crystal & space group & system & method & remark & result & experiment \\
\hline
ZrSn2S6 & P-31m & P-31m order with 67% unlike pairs & PET-OMat-S+D3(BJ) (machine-learned potential) & - & cell volume per atom 22.5 Å³ per atom & - \\
SrMg3SnN4 & No. 8 & - & r²SCAN & doubtful & hole effective mass m_h* harmonically averaged over directions 1.193 mₑ & - \\
CaCrO2 & No. 123 & - & r²SCAN & not the ground state & formation enthalpy -2.49 eV per atom & - \\
La2Ag3Pd & No. 25 & - & r²SCAN+rVV10 & - & density of states N(E) averaged over approximately E_F ± 0.2 eV 0.715 states/eV per atom & - \\
CeAu2Si2 & No. 139 & - & HSE06 & - & calculated VBM–CBM gap 0.00 eV & band gap = 0 eV (a metal, no gap) \\
TiNbSb & Pnma & - & MS0 & - & density of states N(E) averaged over approximately E_F ± 0.4 eV 0.524 states/eV per atom; energy relative to the I4mm phase -39.09 meV atom⁻¹ & - \\
CrV2ZnN & No. 123 & - & GGA-PBEsol & - & formation enthalpy -0.48 eV per atom & - \\
ZnHg4Se2Te3 & I-4m2 & +0.5% biaxial strain in the (001) plane & SOGGA & - & energy difference ΔE with respect to the unstrained lattice 0.194 meV atom⁻¹; ⟨σ_∥⟩ (tension positive) 0.217 GPa & - \\
Cd2Zn6SeSTe6 & No. 8 & - & HSE06 & - & formation enthalpy -0.65 eV per atom & - \\
PuRu2Si2 & Fmmm & +3.6% biaxial strain in the (001) plane & GGA-PBEsol & not the ground state & longest Pu bond length in the first coordination shell 3.252 Å; perpendicular strain ε_⊥ along the (001) normal -2.905 % & - \\
CoPt4 & No. 139 & non-spin-polarized & GGA-PBEsol & - & a 2.725 Å; c 18.88 Å; ρ_calc 19.87 g cm⁻³; mean NN distance 2.627 Å & - \\
Hf3TaTi4 & No. 123 & in the Hf3TaMn4 lattice & AM05 & - & density of states N(E) averaged over approximately E_F ± 0.2 eV 1.374 states/eV per atom & - \\